First-principles data

We ran r²SCAN on TiCrP (P-62m) and found that its absorption cross section per particle volume (C_abs/V) for a small sphere immersed in water, 400 to 700 nm is 9.4 μm²/μm³ and its absorption cross section per particle volume (C_abs/V) for a small sphere immersed in water, 700 to 1350 nm is 2.7 μm²/μm³.
We ran r²SCAN on Sc3HfZr4 (Pmm2) and found that its absorption cross section per particle volume (C_abs/V) for a small sphere immersed in water, 400 to 700 nm is 14 μm²/μm³ and its absorption cross section per particle volume (C_abs/V) for a small sphere immersed in water, 700 to 1350 nm is 5.6 μm²/μm³.
When LaCuGa3 (I-4m2) is calculated with r²SCAN, the absorption cross section per particle volume (C_abs/V) for a small sphere immersed in water, 400 to 700 nm is 13 μm²/μm³ and the absorption cross section per particle volume (C_abs/V) for a small sphere immersed in water, 700 to 1350 nm is 5.2 μm²/μm³.
We ran r²SCAN on Hf4ZnC2 (Cmcm) and found that its absorption cross section per particle volume (C_abs/V) for a small sphere immersed in water, 400 to 700 nm is 17 μm²/μm³ and its absorption cross section per particle volume (C_abs/V) for a small sphere immersed in water, 700 to 1350 nm is 7.1 μm²/μm³.
When Zr3RhGa3 (Cmcm) is calculated with r²SCAN, the absorption cross section per particle volume (C_abs/V) for a small sphere immersed in water, 400 to 700 nm is 18 μm²/μm³ and the absorption cross section per particle volume (C_abs/V) for a small sphere immersed in water, 700 to 1350 nm is 5.4 μm²/μm³.
When ZrNiH3 (Cmcm) is calculated with r²SCAN, the absorption cross section per particle volume (C_abs/V) for a small sphere immersed in water, 400 to 700 nm is 16 μm²/μm³ and the absorption cross section per particle volume (C_abs/V) for a small sphere immersed in water, 700 to 1350 nm is 7.9 μm²/μm³.
We ran r²SCAN on Ir2CuB (Cmcm) and found that its absorption cross section per particle volume (C_abs/V) for a small sphere immersed in water, 400 to 700 nm is 13 μm²/μm³ and its absorption cross section per particle volume (C_abs/V) for a small sphere immersed in water, 700 to 1350 nm is 5.7 μm²/μm³.
We ran r²SCAN on pyrite-type rhodium diselenide (Pa-3) and found that its absorption cross section per particle volume (C_abs/V) for a small sphere immersed in water, 400 to 700 nm is 9.1 μm²/μm³ and its absorption cross section per particle volume (C_abs/V) for a small sphere immersed in water, 700 to 1350 nm is 11 μm²/μm³.
When Mg5Au4Sn (P4/mmm) is calculated with r²SCAN, the absorption cross section per particle volume (C_abs/V) for a small sphere immersed in water, 400 to 700 nm is 10 μm²/μm³ and the absorption cross section per particle volume (C_abs/V) for a small sphere immersed in water, 700 to 1350 nm is 1.4 μm²/μm³.
When Sc6SiTe3S2 (C2/m) is calculated with r²SCAN, the absorption cross section per particle volume (C_abs/V) for a small sphere immersed in water, 400 to 700 nm is 17 μm²/μm³ and the absorption cross section per particle volume (C_abs/V) for a small sphere immersed in water, 700 to 1350 nm is 10 μm²/μm³.
When Ca2Zn2Ge3 (Cmcm) is calculated with r²SCAN, the absorption cross section per particle volume (C_abs/V) for a small sphere immersed in water, 400 to 700 nm is 11 μm²/μm³ and the absorption cross section per particle volume (C_abs/V) for a small sphere immersed in water, 700 to 1350 nm is 5.4 μm²/μm³.
When C15 CaNi2 (Fd-3m) is calculated with r²SCAN, the absorption cross section per particle volume (C_abs/V) for a small sphere immersed in water, 400 to 700 nm is 22 μm²/μm³ and the absorption cross section per particle volume (C_abs/V) for a small sphere immersed in water, 700 to 1350 nm is 5.0 μm²/μm³.
We ran r²SCAN on ZrPd7Sb2 (I4/mmm) and found that its absorption cross section per particle volume (C_abs/V) for a small sphere immersed in water, 400 to 700 nm is 13 μm²/μm³ and its absorption cross section per particle volume (C_abs/V) for a small sphere immersed in water, 700 to 1350 nm is 4.2 μm²/μm³.
We ran r²SCAN on Mg8RhAg2 (Immm) and found that its absorption cross section per particle volume (C_abs/V) for a small sphere immersed in water, 400 to 700 nm is 15 μm²/μm³ and its absorption cross section per particle volume (C_abs/V) for a small sphere immersed in water, 700 to 1350 nm is 4.2 μm²/μm³.
When Y3Ni2Cu (P4/mmm) is calculated with r²SCAN, the absorption cross section per particle volume (C_abs/V) for a small sphere immersed in water, 400 to 700 nm is 26 μm²/μm³ and the absorption cross section per particle volume (C_abs/V) for a small sphere immersed in water, 700 to 1350 nm is 7.9 μm²/μm³.
We ran r²SCAN on YZrCu2Ga2 (P-6m2) and found that its absorption cross section per particle volume (C_abs/V) for a small sphere immersed in water, 400 to 700 nm is 17 μm²/μm³ and its absorption cross section per particle volume (C_abs/V) for a small sphere immersed in water, 700 to 1350 nm is 7.0 μm²/μm³.
When TaMo3B2C2 (Amm2) is calculated with r²SCAN, the absorption cross section per particle volume (C_abs/V) for a small sphere immersed in water, 400 to 700 nm is 10 μm²/μm³ and the absorption cross section per particle volume (C_abs/V) for a small sphere immersed in water, 700 to 1350 nm is 4.1 μm²/μm³.
When La2RhPd3Ge4 (P-4m2) is calculated with r²SCAN, the absorption cross section per particle volume (C_abs/V) for a small sphere immersed in water, 400 to 700 nm is 23 μm²/μm³ and the absorption cross section per particle volume (C_abs/V) for a small sphere immersed in water, 700 to 1350 nm is 6.4 μm²/μm³.
We ran r²SCAN on MgAu4Zn2Ga (R-3m) and found that its absorption cross section per particle volume (C_abs/V) for a small sphere immersed in water, 400 to 700 nm is 9.4 μm²/μm³ and its absorption cross section per particle volume (C_abs/V) for a small sphere immersed in water, 700 to 1350 nm is 2.5 μm²/μm³.
When BaMg3Ga2 (C2/m) is calculated with r²SCAN, the absorption cross section per particle volume (C_abs/V) for a small sphere immersed in water, 400 to 700 nm is 14 μm²/μm³ and the absorption cross section per particle volume (C_abs/V) for a small sphere immersed in water, 700 to 1350 nm is 5.7 μm²/μm³.
We ran r²SCAN on Mg4IrPd3 (P4/mmm) and found that its absorption cross section per particle volume (C_abs/V) for a small sphere immersed in water, 400 to 700 nm is 23 μm²/μm³ and its absorption cross section per particle volume (C_abs/V) for a small sphere immersed in water, 700 to 1350 nm is 4.8 μm²/μm³.
We ran r²SCAN on MnFe2Sn3 (Cmmm) and found that its absorption cross section per particle volume (C_abs/V) for a small sphere immersed in water, 400 to 700 nm is 19 μm²/μm³ and its absorption cross section per particle volume (C_abs/V) for a small sphere immersed in water, 700 to 1350 nm is 6.0 μm²/μm³.
We ran r²SCAN on BaPdZn2Ga (Imm2) and found that its absorption cross section per particle volume (C_abs/V) for a small sphere immersed in water, 400 to 700 nm is 28 μm²/μm³ and its absorption cross section per particle volume (C_abs/V) for a small sphere immersed in water, 700 to 1350 nm is 4.5 μm²/μm³.
When Y4Ni3Sn (Pmm2) is calculated with r²SCAN, the absorption cross section per particle volume (C_abs/V) for a small sphere immersed in water, 400 to 700 nm is 21 μm²/μm³ and the absorption cross section per particle volume (C_abs/V) for a small sphere immersed in water, 700 to 1350 nm is 5.5 μm²/μm³.